Simulation summary

At the MACE-MPA-0+D3(BJ) (machine-learned potential) level, the (11-20) facet of In₃P₂As (P3m1) (6.2 Å thin film) shows a surface energy of 0.7 J/m2.
At the PBEsol level, the (10-10) facet of NiFe (R-3m) (4.3 Å thin film) shows a surface energy of 2.6 J/m2.
At the RPBE level, the (100) facet of Cu₃In₂AlO₆ (C2/m) (5.1 Å thin film) (remark: doubtful: it includes the strain energy of another functional's geometry) shows a surface energy of 1.1 J/m2.
According to CHGNet 0.3.0 (machine-learned potential), the (11-20) surface of TaInS2 (P-6m2) (4.9 Å film) has a surface energy of 0.7 J/m2.
According to PBEsol, the (001) surface of ZnWO4 (P2/c) (9.9 Å film) has a surface energy of 1.1 J/m2.
At the PET-MAD-S 1.6 (machine-learned potential) level, the (010) facet of Ta₂WCN₂ (Amm2) (5.8 Å thin film) shows a surface energy of 3.4 J/m2.
According to PBE, the (11-20) facet of GeSiCSn (R3m) (5.7 Å thin film) has a surface energy of 1.1 J/m2.
According to LDA, the (001) facet of Sc₂InN₃ (Immm) (9.6 Å thin film) (remark: doubtful: it includes the strain energy of another functional's geometry) has a surface energy of 2.9 J/m2.